## AgS [P6_3/mmc]
r2SCAN results
resistivity times mean free path along worst axis: 213 ×10⁻¹⁶ Ω m²

## Ca4RhBi [C2/c]
r2SCAN results
resistivity times mean free path along worst axis: 78.4 ×10⁻¹⁶ Ω m²
spin polarisation of current: 25 %